Computed values

reconstructed (101) surface of α-cristobalite SiO2 with NH2, with 1.2 HF per nm² adsorbed, 1.63 nm² cell by r²SCAN+rVV10 (remark: the surface is metastable, as it has a lower form) => change in vacuum level on surface modification, aligned to the potential in the slab interior 0.33 eV
aqueous cleavage of the Si-Si bond of Si(OH)-Si at a corner of a ten-atom cage cut from silicon and capped with H, as on a (111) face (a cluster model of silicon) by F⁻ with NH4⁺, 3 further explicit waters, etchant at 1 mol/L, its parts already together, associative path by ωB97M-V/SMD//B3LYP-D4 (remark: this method missed its lab check) => maximum Gibbs energy rise from the reactants or any minimum to a later transition state at 25 °C 68.2 kJ mol⁻¹, log10 of the per-bond transition state theory rate in s⁻¹ at 25 °C with 1 M preformed etchant complex 0.8
amorphous InGaZnO4 with a surface OH density of 6.9 nm⁻², band of the Si-O stretch of O bonded to Ga and Si (mixed with the Ga-O stretch of O bonded to Ga and Si; one mode per cell) at the reacting site after the step O-H* + SiH3(NiPr2) → O-SiH3* + HNiPr2, 1.2 nm² cell by PBEsol (remark: not checked against measurements; one small patch, and a learned potential made the glass; the product may have lower forms) => IR intensity per cell with the field normal to the surface 18 km/mol
H-passivated Si(110) surface with one H per top-layer Si, ordered monolayer of the alkyne C12H5F17 (Si-H* + R-C≡CH → Si-CH=CHR*, R = 1H,1H,2H,2H-perfluorodecyl), 2.39 molecules per nm², 1 per cell by r²SCAN+rVV10 on rev-vdW-DF2 geometries (remark: this kind of calculation missed its lab check; such changes were mostly too negative) => surface-dipole contribution to the work function change on coating (vacuum-level step, no band bending) 0.53 eV